Computed values

Compound  Symmetry  Case  Functional  Remark  Result
rutile TiO2  P42/mnm  Os-on-Ti substitution, net spin moment: 1 μB for charge +3, 2 μB for charge +2  HISS  depends on the cell's size; such values missed their lab check  vertical photoluminescence energy for electron capture at charge +3 2.02 eV; optical ionization energy (vertical) for electron detrapping from charge +2 3.75 eV
m-ZrO2  -  As-on-O substitution, on O bonded to 3 Zr at 2.09 Å on average, magnetization 1 μB per cell at charge 0 and 0 μB per cell at charge -1  HSE06  it has rearranged away from the named sites; one charge is never the lowest (negative U); such energies were too low in their lab check  vertical photoluminescence energy for electron capture at charge 0 0.99 eV; optical ionization energy (vertical) for electron detrapping from charge -1 2.79 eV